{"compound": "AlGaP2", "space_group": "R3m", "system": "neutral gallium interstitial, 28-atom supercell, referenced to the pure elements", "method": "DFT (PBEsol)", "remark": "doubtful: it includes the strain energy of another functional's geometry", "defect formation energy [eV]": 3.13}
{"compound": "Mg5ZnO6", "space_group": "Amm2", "system": "neutral Mg vacancy (site 2 of 5), 48-atom cell, from the pure elements", "method": "DFT (r2SCAN)", "remark": "doubtful: it includes the strain energy of another functional's geometry", "defect formation energy [eV]": 8.77}
{"compound": "Ge3Sn", "space_group": "P3m1", "system": "neutral tin interstitial, 32-atom supercell, Ge-rich conditions", "method": "MACE-MPA-0 (machine-learned potential)", "defect formation energy [eV]": 0.90}
{"compound": "Cu2Ga2S3Se", "space_group": "C2", "system": "neutral Cu vacancy, 32-atom cell, from the pure elements", "method": "DFT (PBE)", "remark": "doubtful: it includes the strain energy of another functional's geometry", "defect formation energy [eV]": 0.50}
{"compound": "MgZn2O3", "space_group": "R3", "system": "neutral Mg vacancy (site 1 of 2), 24-atom cell, from the pure elements", "method": "DFT (PBEsol)", "defect formation energy [eV]": 8.21}
{"compound": "PtS3Se3Sn2", "system": "neutral sulfur monovacancy (site 1 of 3) in a sheet, 27-atom supercell, referenced to the pure elements", "method": "DFT (PBE)", "defect formation energy [eV]": 1.64}
{"compound": "Cu3Ni", "space_group": "Cmmm", "system": "neutral copper monovacancy (next to 10 Cu and 2 Ni), 32-atom supercell, Cu-rich conditions", "method": "MACE-MPA-0 (machine-learned potential)", "defect formation energy [eV]": 1.11}
{"compound": "Ge2PbSi", "space_group": "R3m", "system": "neutral hydrogen in an interstitial position, 28-atom supercell, referenced to the pure elements", "method": "DFT (PBE)", "defect formation energy [eV]": 0.83}
{"compound": "BrCs4P", "space_group": "R-3m", "system": "neutral cesium monovacancy (next to 1 Br, 6 Cs and 3 P), 24-atom supercell, referenced to the pure elements", "method": "SCAN", "remark": "doubtful: it includes the strain energy of another functional's geometry", "defect formation energy [eV]": 1.31}
{"compound": "willemite-II silicon nitride", "system": "neutral nitrogen monovacancy, 28-atom supercell, N-rich conditions", "method": "DFT (PBEsol)", "remark": "doubtful: it includes the strain energy of another functional's geometry", "defect formation energy [eV]": 5.45}
{"compound": "Mo6S8Sn Chevrel phase", "system": "neutral tin-on-molybdenum antisite, 30-atom supercell, referenced to the pure elements", "method": "DFT (PBE)", "defect formation energy [eV]": 2.96}
{"compound": "AlCNW", "space_group": "P3m1", "system": "neutral tungsten monovacancy, 36-atom supercell, referenced to the pure elements", "method": "DFT (r2SCAN)", "remark": "doubtful: it includes the strain energy of another functional's geometry", "defect formation energy [eV]": 2.01}
{"compound": "GaAlPSb", "space_group": "R3m", "system": "neutral Ga vacancy, under -2.25% of biaxial strain in the (0001) plane (on the ordered crystal's own axes), 28-atom cell, from the pure elements", "method": "DFT (r2SCAN)", "defect formation energy [eV]": 2.70}
{"compound": "2H-molybdenum ditelluride", "space_group": "P6_3/mmc", "system": "neutral molybdenum monovacancy, 24-atom supercell, Mo-rich conditions", "method": "rev-vdW-DF2", "defect formation energy [eV]": 2.93}
{"compound": "N5Sc4Y", "space_group": "C2/m", "system": "neutral scandium monovacancy (site 2 of 2), 30-atom supercell, referenced to the pure elements", "method": "SevenNet-l3i5 (machine-learned potential)", "defect formation energy [eV]": 7.95}
{"compound": "MoNbS2Se2", "space_group": "P3m1", "system": "neutral niobium-on-molybdenum antisite, 24-atom supercell, referenced to the pure elements", "method": "PBEsol+D3(BJ)-ATM+SOC", "remark": "doubtful: it includes the strain energy of another functional's geometry", "defect formation energy [eV]": -0.65}
{"compound": "Sn4S5Se3", "space_group": "R3m", "system": "neutral S-on-Se antisite, 24-atom cell, from the pure elements", "method": "DFT (PBE)", "defect formation energy [eV]": -0.05}
{"compound": "GeSi3Sn2", "space_group": "P3m1", "system": "neutral silicon-on-germanium antisite, 24-atom supercell, referenced to the pure elements", "method": "DFT-LDA", "remark": "doubtful: it includes the strain energy of another functional's geometry", "defect formation energy [eV]": 0.16}
{"compound": "Hg2ZnTe3", "space_group": "P1", "system": "neutral Zn vacancy (site 1 of 2), 24-atom cell, from the pure elements", "method": "r2SCAN+SOC", "remark": "doubtful: it includes the strain energy of another functional's geometry", "defect formation energy [eV]": 1.89}
{"compound": "Ag2NbO6Ta", "space_group": "R-3", "system": "neutral tantalum-on-niobium antisite, 40-atom supercell, referenced to the pure elements", "method": "DFT-LDA", "remark": "doubtful: it includes the strain energy of another functional's geometry", "defect formation energy [eV]": -0.58}
{"compound": "GaIn3N4", "space_group": "Pm", "system": "neutral gallium monovacancy, 32-atom supercell, referenced to the pure elements", "method": "MACE-MPA-0 (machine-learned potential)", "defect formation energy [eV]": 5.27}
{"compound": "PtPdGeSi", "space_group": "Pmc21", "system": "neutral Pt interstitial, 32-atom cell, from the pure elements", "method": "DFT (r2SCAN)", "defect formation energy [eV]": 1.12}
{"compound": "SnGeSSe", "space_group": "R3m", "system": "neutral Se-on-S antisite, 28-atom cell, from the pure elements", "method": "DFT-LDA", "remark": "doubtful: it relaxed to a cell whose proportions differ from the given one's by over 8%", "defect formation energy [eV]": 0.25}
{"compound": "O8Si3Ti", "space_group": "Cmmm", "system": "neutral oxygen monovacancy (site 1 of 3), 24-atom supercell, referenced to the pure elements", "method": "DFT (PBE)", "remark": "doubtful: it includes the strain energy of another functional's geometry", "defect formation energy [eV]": 5.35}
{"compound": "Cd3Hg2S5", "space_group": "R3m", "system": "neutral cadmium monovacancy (site 3 of 3), 30-atom supercell, referenced to the pure elements", "method": "DFT-LDA", "remark": "doubtful: it includes the strain energy of another functional's geometry", "defect formation energy [eV]": 3.85}
{"compound": "CoCuPt2", "space_group": "Pmmm", "system": "neutral copper monovacancy, 32-atom supercell, referenced to the pure elements", "method": "DFT (PBEsol)", "defect formation energy [eV]": 1.41}
{"compound": "Zr3Ta2C5", "space_group": "C2/m", "system": "neutral C vacancy (site 2 of 3), 30-atom cell, from the pure elements", "method": "PET-OMat-S (machine-learned potential)", "defect formation energy [eV]": 0.82}
{"compound": "Sc4AlN5", "space_group": "R-3m", "system": "neutral Li interstitial, 40-atom cell, from the pure elements", "method": "DFT (PBEsol)", "remark": "doubtful: it includes the strain energy of another functional's geometry", "defect formation energy [eV]": 1.89}
{"compound": "CdNiTi", "space_group": "P-62m", "system": "neutral nickel monovacancy (next to 3 Cd, 2 Ni and 6 Ti), 27-atom supercell, referenced to the pure elements", "method": "DFT-LDA", "remark": "doubtful: it includes the strain energy of another functional's geometry", "defect formation energy [eV]": 1.97}
{"compound": "Cs2ZrBr3I3", "space_group": "R3m", "system": "neutral Zr vacancy, 36-atom cell, from the pure elements", "method": "DFT (PBEsol)", "defect formation energy [eV]": 8.04}
{"compound": "TiNbAlC", "space_group": "P-3m1", "system": "neutral Ti vacancy, 32-atom cell, from the pure elements", "method": "PET-MAD-S 1.6 (machine-learned potential)", "defect formation energy [eV]": 5.12}
{"compound": "RuMo3Si8", "space_group": "Cmmm", "system": "neutral Mo vacancy (site 1 of 2), 24-atom cell, from the pure elements", "method": "PW91", "remark": "doubtful: it includes the strain energy of another functional's geometry", "defect formation energy [eV]": 1.80}